First-principles data

Crystal; Symmetry; Theory; Result
AuCrSe4; P2/m; r²SCAN; net magnetization 0.00 μ_B/atom
Rb2Se2S; Cmc21, orthorhombic; r2SCAN+rVV10; "avg. Bader charge (Rb) 0.80 e; avg. Bader charge (Se) -0.59 e; avg. Bader charge (S) -0.41 e"
MoIr2Zn; P4/mmm; r²SCAN; "C11 508 GPa; C12 119 GPa; C13 203 GPa; C33 338 GPa; C44 164 GPa; C66 114 GPa"
LaRhPdSnSb; P4/nmm, tetragonal; r²SCAN; "mean atoms-in-molecules (AIM) basin volume for La 22.8 Å^3; mean atoms-in-molecules (AIM) basin volume for Rh 20.3 Å^3; mean atoms-in-molecules (AIM) basin volume for Pd 22.6 Å^3; mean atoms-in-molecules (AIM) basin volume for Sn 22.3 Å^3; mean atoms-in-molecules (AIM) basin volume for Sb 22.7 Å^3"
Cu2ICl; I-42d, tetragonal; r²SCAN; "Vzz at the Cu nucleus -0.84 ×10²¹ V/m²; asymmetry parameter of the electric field gradient at Cu 0.17; Cu quadrupolar coupling constant CQ (absolute value) 4.45 MHz; highest-frequency Cu NQR line 2.24 MHz; Vzz at the I nucleus -4.16 ×10²¹ V/m²; asymmetry parameter of the electric field gradient at I 0.00"
FeNi14Pd; Amm2; r²SCAN; g(EF) 1.06 per eV per atom
MgPt2Al; Fm-3m; r²SCAN; "lightness in the CIE L*a*b* color space 78; CIE a* 11; CIELAB yellow-blue coordinate b* -2; CIE 1976 a,b chroma 11"
La3V2N6; I4/mmm; r²SCAN; "Vzz at the V nucleus 5.10 ×10²¹ V/m²; asymmetry parameter of the electric field gradient at V 0.00; V quadrupolar coupling constant CQ (absolute value) 6.42 MHz; highest-frequency V NQR line 1.37 MHz"